bare ruthenium(0001), reaction Mn(EtCp)2 → C14H17Mn* + H* (by C-H scission; Mn(EtCp)2 = bis(ethylcyclopentadienyl)manganese), 1.01 nm² cell, gas at 10 Pa by transition-state theory on r2SCAN+rVV10 (remark: this method missed its lab check on sticking probabilities; crowded by its periodic images; the gas's spin state is unsure) => log10 of the reaction probability per collision (250 °C) 0.0
bare TiN(100), H2 adsorbed on a full inhibitor layer of methanesulfonic acid (bound by MeSO3H → CH3SO3* + ½ H2; 5.6 per nm²), 1.78 nm² cell by rev-vdW-DF2//r2SCAN+rVV10 (remark: r2SCAN+rVV10 missed its lab check on layers' densities and losses) => molecular adsorption energy (negative if bound) -0.06 eV
β-Si3N4(0001) with 6.0 Cl and 6.0 NH per nm², bis(cyclopentadienyl)ruthenium adsorbed, 1.50 nm² cell by transition-state theory on rev-vdW-DF2//r2SCAN+rVV10 (remark: not checked against measurements) => log10 of the rate constant of molecular desorption in s⁻¹ (150 °C) 12.8
bare tungsten(110), reaction Mo(NMe2)4 → Mo(NMe2)3* + NMe2* (Mo(NMe2)4 = tetrakis(dimethylamido)molybdenum) at a full inhibitor layer of butanethiol (bound by BuSH → C4H9S* + ½ H2; 6.1 per nm²), less one molecule per cell,, 1.48 nm² cell, gas at 10 Pa by transition-state theory on rev-vdW-DF2//r2SCAN+rVV10 (remark: not checked against measurements; from a constrained structure, not a true saddle; its electronic state is in doubt; the final products' energy is unknown; the reference layer relaxed to a lower form; with estimated vibrations) => log10 of the net rate per site in s⁻¹, ignoring competing reactions (150 °C) -87.4, log10 of the net rate per site in s⁻¹, ignoring competing reactions (250 °C) -71.8, log10 of the net rate per site in s⁻¹, ignoring competing reactions (350 °C) -61.3
amorphous SiO2 surface bearing 4.1 OH groups per nm², H2O adsorbed on a full inhibitor layer of butanoic acid (bound by nPrCOOH + OH* → C4H7O2* + H2O; 3.4 per nm²), 1.45 nm² cell, gas at 10 Pa by transition-state theory on optB88-vdW//r2SCAN+rVV10 (remark: r2SCAN+rVV10 missed its lab check on layers' densities and losses; one patch of a glass that a learned potential made; the slab has a lower form) => log10 of the equilibrium fractional coverage by the intact molecule, ignoring reactions (250 °C) -7.5
hydroxylated (-111) surface of monoclinic HfO2 with terminal and bridging OH coverages of 2.3 and 2.3 nm⁻², respectively, reaction O-H* + HfCl4 → O-HfCl3* + HCl at a full inhibitor layer of (dimethylamino)trimethylsilane (bound by SiMe3(NMe2) + H* → SiC3H9* + C2H7N; 3.1 per nm²), less one molecule per cell,, 1.31 nm² cell by rev-vdW-DF2//r2SCAN+rVV10 (remark: not checked against measurements; from a constrained structure, not a true saddle; the reference layer relaxed to a lower form) => transition-state energy (relative to the separated reactants) -0.67 eV, activation barrier (from the adsorbed state) 1.30 eV, shift of the transition-state energy by the inhibitor (inhibited less uninhibited surface, each at its best site) 1.29 eV
H/Si(110) (1 H on each first-layer Si), HfCl4 adsorbed, 1.25 nm² cell by rev-vdW-DF2//r2SCAN+rVV10 (remark: not checked against measurements) => molecular adsorption energy (negative if bound) -0.36 eV
bare cobalt(0001), reaction CoCp(CO)2 → C7H4CoO2* + H* (by C-H scission; CoCp(CO)2 = dicarbonyl(cyclopentadienyl)cobalt), 0.84 nm² cell by rev-vdW-DF2//r2SCAN+rVV10 (remark: r2SCAN+rVV10 missed its lab check on barriers) => activation barrier (from the adsorbed state) 0.81 eV, transition-state energy (relative to the separated reactants) -1.73 eV
monoclinic ZrO2(-111), hydroxylated (4.5 bridging OH per nm²), reaction [C2H5O]* + MoCl5 → Cl* + [C2H5O]MoCl4 at a full inhibitor layer of ethanol (bound by EtOH + OH* → C2H5O* + H2O; 4.5 per nm²), less one molecule per cell,, 1.33 nm² cell, gas at 10 Pa by transition-state theory on rev-vdW-DF2//r2SCAN+rVV10 (remark: not checked against measurements; in the adsorbed product the ligand only bridges to the surface; with estimated vibrations) => Arrhenius activation energy of desorption of the gaseous product (400 °C) 0.93 eV, log10 of the rate constant of desorption of the gaseous product in s⁻¹ (400 °C) 12.3
bare Cu(110), reaction MoCl5 → MoCl4* + Cl* at a full inhibitor layer of (dimethylamino)trimethylsilane (bound by SiMe3(NMe2) → SiC5H14N* + ½ H2; 1.9 per nm²), 1.08 nm² cell by r2SCAN+rVV10 (remark: not checked against measurements; an unconfirmed saddle; the inhibitors move aside, over an unknown barrier) => transition-state energy (relative to the separated reactants) -3.45 eV, activation barrier (from the adsorbed state) 0.45 eV, shift of the transition-state energy by the inhibitor (inhibited less uninhibited surface, each at its best site) 1.48 eV
amorphous Al2O3 with 7.2 F per nm², reaction Ru(EtCp)2 → Ru(EtCp)* + EtCp* (Ru(EtCp)2 = bis(ethylcyclopentadienyl)ruthenium), 1.11 nm² cell by r2SCAN+rVV10 (remark: one patch of a glass that a learned potential made; the slab has a lower form) => length of the new Ru-F bond in the product 2.17 Å, length of the new C-Al bond in the product 2.36 Å
bare rhodium(111), reaction MoCl5 → MoCl4* + Cl* at a full inhibitor layer of aniline (bound by aniline → C6H6N* + ½ H2; 3.0 per nm²), less one molecule per cell,, 0.99 nm² cell, gas at 10 Pa by transition-state theory on optB88-vdW//r2SCAN+rVV10 (remark: not checked against measurements; its electronic state is in doubt; other bonds change too; r2SCAN+rVV10's magnetism here may be an artefact; the inhibitors move aside, over an unknown barrier; the product can fall back, so it assumes a further step that takes 1 s; with estimated vibrations) => log10 of the net rate per site in s⁻¹, ignoring competing reactions (250 °C) 4.0, log10 of the net rate per site in s⁻¹, ignoring competing reactions (400 °C) 3.5, log10 of the net rate per site in s⁻¹, ignoring competing reactions (550 °C) 3.0
bare molybdenum(110), reaction C3H8N* + H2 → NMe3 + H* at a full inhibitor layer of trimethylamine (bound by NMe3 → C3H8N* + ½ H2; 3.3 per nm²), 1.54 nm² cell, gas at 10 Pa by transition-state theory on rev-vdW-DF2//r2SCAN+rVV10 (remark: r2SCAN+rVV10 missed its lab check on layers' densities and losses; the saddle may be that of another motion) => Arrhenius activation energy of the reaction from the adsorbed state (250 °C) 0.25 eV, log10 of the rate constant of the reaction from the adsorbed state in s⁻¹ (250 °C) 9.2, log10 of the reverse rate constant in s⁻¹ (250 °C) 7.1, log10 of the reaction probability per collision (250 °C) -3.6
bare cubic TaN(100), distorted, reaction [C2H5O]* + HfCl4 → Cl* + [C2H5O]HfCl3 at a full inhibitor layer of ethanol (bound by EtOH → C2H5O* + ½ H2; 7.8 per nm²), 1.54 nm² cell, gas at 10 Pa by transition-state theory on r2SCAN+rVV10 (remark: not checked against measurements; a structure isn't fully relaxed; from a constrained structure, not a true saddle; its electronic state is in doubt; the ideal slab's distortion is peculiar to this cell; with estimated vibrations) => log10 of the prefactor of the reaction from the adsorbed state in s⁻¹ (250 °C) 11.6, log10 of the rate constant of the reaction from the adsorbed state in s⁻¹ (250 °C) -34.2
bare CoSi2(111), ending in a Si-Co-Si trilayer, tricarbonyl(trimethylenemethane)ruthenium adsorbed on a full inhibitor layer of (dimethylamino)trimethylsilane (bound by SiMe3(NMe2) → SiC5H14N* + H*; 2.7 per nm²), 1.10 nm² cell by rev-vdW-DF2//r2SCAN+rVV10 (remark: not checked against measurements) => molecular adsorption energy (negative if bound) -0.43 eV